Simulation summary

Q: What does DFT (r2SCAN) give for an O atom (bonded to 2 Ga and 1 Zn; 2.98 Å from the defect) at interstitial H (charge -1; as H on metal; nearest metals Ga at 1.6 Å, Zn at 1.8 Å, Ga at 2.9 Å, Ga at 3.2 Å and Zn at 3.2 Å) in amorphous Ga-Zn-O with Ga:Zn = 2:1 (remark: not checked against measurements; a learned potential made the glass; usually not the lowest form at this charge; without the cell's charged background, about 0.2 eV higher per unit of positive charge; with the core hole its sign may differ)?
A: The initial-state O 1s binding-energy shift (relative to its element's mean in the defect-free film) is 0.11 eV and the initial-state O 1s binding-energy shift (relative to the same atom without the defect) is -0.23 eV.

Task: estimate the HSE06 ΔSCF on r2SCAN+rVV10 geometries result for a C atom (in C2H5Zn; bonded to 2 H, C and Zn) of the adsorbed product of the step C-H* + ZnEt2 → C-ZnEt* + C2H6 on fully H-terminated diamond(111), one H per top-layer C (coverage 1.14 per nm²) (remark: not checked against measurements; the product may have lower forms).
Answer: core-level C 1s binding-energy shift (relative to C bonded to 2 H, C and Zn in gaseous ZnEt2) -1.53 eV

Task: estimate the HSE06 ΔSCF on r2SCAN geometries result for a Zr_Y center in cubic Y2O3 (charge -1, on the Y site with 6 O at 2.25 to 2.33 Å, atom: Y with 6 O at 2.24 to 2.45 Å, 3.5 Å from the defect) (remark: such values missed their lab check, which had only other elements).
Answer: core-level Y 3d binding-energy shift (relative to the same site in the perfect crystal) -1.07 eV and core-level Y 3d binding-energy shift (relative to the mean over Y's sites in the perfect crystal) -1.09 eV

Task: estimate the r2SCAN+rVV10//rev-vdW-DF2 result for the IrO(CH2CHCH2) adsorbate on Ir(100) (remark: the same calculation in rev-vdW-DF2 missed its lab check).
Answer: formation energy (against Ir(s), CH4(g), H2O(g) and H2(g)) 2.65 eV

Q: What does hybrid DFT (HSE06) give for an Ag_Sb center in BiSbTe3 (P2/m) (an ordered alloy) (remark: a further charge may be stable; this method missed its lab check)?
A: The highest stable charge is 0.00 e and the lowest stable charge is -2 e.

Task: estimate the ωB97M-V//ωB97X-D3(BJ) result for the gas-phase dissociation Hf(NHtBu)(OMe)3⁺ → Hf(OMe)3⁺ + NHtBu (remark: not checked against measurements).
Answer: dissociation energy at 0 K 2.79 eV

Q: What does DD-PBE0 on HSE06 geometries give for B on Si's site next to Hf on Si's site in β-Si3N4 (P63/m) (charge 0, spin 1/2, about Cs symmetry, nucleus: Si with 4 N at 1.69 to 1.76 Å, 1.76 Å from the atom with the most spin) (remark: the isotropic part lacks core polarization)?
A: The isotropic ²⁹Si hyperfine coupling a is 23.8 MHz and the axial ²⁹Si hyperfine coupling b (A∥ = a + 2b) is 0.41 MHz.

Q: What does r2SCAN+rVV10 give for vacancy-compensated Er-doped Pca2₁ HfO2, Er on 6.25% of cation sites and vacancies on 1.56% of O sites ((111) film at +2% biaxial strain, one quasi-random Hf30Er2O63 cell, uniform polarization reversal through the tetragonal structure) (remark: this method missed its lab check; the tetragonal structure is distorted; real films switch at far lower fields)?
A: The intrinsic coercive field from the path's steepest slope (forward) is 10.9 MV/cm and the intrinsic coercive field from the path's steepest slope (backward) is 10.5 MV/cm.

Task: estimate the hybrid DFT (HSE06) result for the (Mg_Zn + Cu_Zn) complex in wurtzite ZnO (P63mc) (charge 0, spin 1/2, about C1 symmetry, nucleus: Cu with 4 O at 1.89 to 2.04 Å, part of the defect and with the most spin) (remark: transition-metal guests' couplings missed their lab check; much of the isotropic part may be the PAW potential's error; the orbital term is left out, and may be large).
Answer: isotropic ⁶³Cu hyperfine coupling a -219 MHz

Task: estimate the DD-PBE0 on HSE06 geometries result for the (Si_Hf + Nb_Hf) complex in monoclinic HfO2 (charge -1, spin 1, about C1 symmetry, nucleus: Si with 5 O at 1.69 to 1.86 Å, part of the defect, 3.26 Å from the atom with the most spin).
Answer: net spin on the atom (in its Voronoi cell) 0.019 electrons

Q: What does r2SCAN ΔSCF give for the (In_Ga + In_Ga) complex in β-Ga2O3 (C2/m) (charge 0, on the Ga site with 6 O at 1.94 to 2.07 Å, atom: In with 6 O at 2.07 to 2.21 Å, part of the defect) (remark: such values missed their lab check, which had only other elements)?
A: The core-level In 3d binding-energy shift (relative to In on Ga's site at charge 0) is 0.02 eV, the initial-state part of the In 3d shift (relative to In on Ga's site at charge 0) is 0.02 eV and the final-state (screening) part of the In 3d shift (relative to In on Ga's site at charge 0) is 0.00 eV.

Q: What does ωB97M-V//r2SCAN+rVV10 give for the reaction Sc(acnac)2* + F* → Sc vacancy + ScF(acnac)2(g) (acnac = 4-iminopent-2-en-2-olate) at a top Sc atom (originally bonded to 5 F) on ScF3(100) slab at its fivefold-coordinated site (1.62 nm² cell) (remark: not checked against measurements; a state may be metastable; includes a rearrangement of the surface; the vacancy's form may be peculiar to r2SCAN+rVV10)?
A: The desorption energy of the etch product is 4.63 eV.

Task: estimate the HSE06 on r2SCAN geometries result for a Ga atom (bonded to 6 O; 3.46 Å from the defect) at interstitial H (charge -1; as a hydroxyl; nearest metals Ga at 2.4 Å, Ga at 2.5 Å, Ga at 2.6 Å, Ga at 3.0 Å and In at 3.1 Å) in amorphous InGaZnO_x (In/Ga/Zn molar ratio 1/4/1) (remark: such values missed their lab check; a learned potential made the glass; metals trap two of the electrons, and in HSE06 such forms are almost never as stable as charge +1).
Answer: quadrupole coupling C_Q of ⁷¹Ga -24.8 MHz

Task: estimate the harmonic transition-state theory on optB88-vdW//rev-vdW-DF2 result for MoO2Cl2* → MoOCl2* + O* on Cl-precovered, Si-terminated tetragonal MoSi2(112) (4.8 Cl/nm²) (1.24 nm² cell) (remark: the same calculation in rev-vdW-DF2 missed its lab check on clean surfaces' barriers; the saddle has no imaginary mode on a rigid slab; the surface itself rearranges; the layer rearranges into a higher form than its reference, and a lower one may exist; may be too fast, as any rise to the separated fragments isn't counted).
Answer: log10 of the reaction probability per collision from the gas (300 °C, if the layer doesn't block it) 0.0

Q: What does DFT (r2SCAN) give for a free-standing 0.71 nm thick (111) film of Ag (Fm-3m) (3 atomic layers, with 6.9 O atoms/nm² adsorbed in an ordered layer on the top face) (remark: magnetic here, unlike the bulk, perhaps spuriously)?
A: The relaxed interlayer spacing (layers 1 and 2 from the top) is 2.358 Å and the relaxed interlayer spacing (layers 2 and 3 from the top) is 2.343 Å.

Task: estimate the hybrid DFT (HSE06) result for a Br_O center in ferroelectric LiNbO3 (R3c) (remark: an unsure finite-size correction; a lower state may be missing; the host's gap is unsure; this method missed its lab check).
Answer: transition level above valence band (+7/+5) 1.21 eV and transition level below conduction band (+7/+5) 3.92 eV

Task: estimate the DFT (r2SCAN) result for vacancy-assisted magnesium migration in NbAl3 (I4/mmm) (on Al's site, paired with a vacancy of Al, rich limits set by the pure elements or spontaneous vacancies, ignoring other compounds) (remark: this method missed its lab check; diffusion in real samples may be far faster).
Answer: activation energy of diffusion with equilibrium vacancies (Nb-rich) 3.00 eV and activation energy of diffusion with equilibrium vacancies (Al-rich) 3.64 eV

Task: estimate the LAK on r2SCAN geometries result for an O atom (bonded to 3 In and 1 Ga at 2.02 to 2.29 Å) in amorphous InGaZnO_x (In/Ga/Zn molar ratio 2/1/1) (defect-free, quenched sample 8) (remark: such values missed their lab check; a learned potential made the glass; the sign means little, as η is near 1).
Answer: quadrupole coupling C_Q of ¹⁷O 2.03 MHz

Q: What does PBEsol on rescaled r2SCAN geometries give for a free-standing 0.46 nm thick (111) film of Mo (Im-3m) (5 atomic layers, 300 K, current along [10-1]) (remark: not checked against measurements; very sensitive to the Fermi level)?
A: The ratio to the bulk's conductivity (at the same constant relaxation time) is 0.0713.

Q: What does PBE0-D3(BJ)/SMD//B3LYP-D4 give for the wet-etch reaction in which HF in water breaks the Si-Si bond of silicon modeled as a Si(OH)3-SiH2F cluster (3 further explicit waters, etchant at 1 mol/L, associative path) (remark: this method missed its lab check; the change with temperature is unreliable)?
A: The log10 of the Eyring rate per bond in s⁻¹ (80 °C, 1 mol/L of etchant) is -0.5.

Q: What does harmonic transition-state theory on rev-vdW-DF2 give for the elementary step AlF* → Al* + F* on the Al-terminated (10-11) surface of Ni2Al3 (remark: this method missed its lab check on barriers)?
A: The log10 of the forward rate constant in s⁻¹ (200 °C) is 6.0, the log10 of the forward rate constant in s⁻¹ (300 °C) is 7.1, the log10 of the forward rate constant in s⁻¹ (400 °C) is 7.9, the log10 of the backward rate constant in s⁻¹ (300 °C, per site at unit coverages) is 5.6 and the log10 of the reaction probability per collision from the gas (300 °C) is 0.0.

Task: estimate the DFT (r2SCAN) result for the 13 O atoms (those within 4 Å of the defect) at interstitial H (charge -1; as H on metal; nearest metals Ga at 1.5 Å, Ga at 2.5 Å, Ga at 3.0 Å, Ga at 3.1 Å and Ga at 3.3 Å) in amorphous In-Ga-O with In:Ga = 1:2 (remark: not checked against measurements; a learned potential made the glass; usually not the lowest form at this charge; without the cell's charged background, about 0.2 eV higher per unit of positive charge).
Answer: mean initial-state O 1s binding-energy shift (relative to the same atoms without the defect) -0.11 eV

Task: estimate the harmonic transition-state theory on RPBE//rev-vdW-DF2 result for H loss from SiH2Cl2* to give SiHCl2* and H* on the Si-terminated (110) facet of Mo3Si already carrying 5.9 I adatoms per nm² (1.35 nm² cell) (remark: an adsorbed state may be short-lived; the reactant is unbound in this method, so this means little).
Answer: log10 of the forward rate constant in s⁻¹ (200 °C) -9.8, log10 of the forward rate constant in s⁻¹ (300 °C) -6.1 and log10 of the forward rate constant in s⁻¹ (400 °C) -3.5

Q: What does r2SCAN+rVV10 give for a C atom (bonded to 3 H and Si; C-Si 1.85 Å; one of 2 alike) of intact adsorbed SiMe3(NMe2) on bare 2×2 adatom–rest-atom reconstructed (111) face of Si (coverage 0.65 per nm²) (remark: the real surface's full reconstruction is left out)?
A: The bond length C-H is 1.09 Å and the height above the adsorbate-free surface's top heavy atom is 2.4 Å.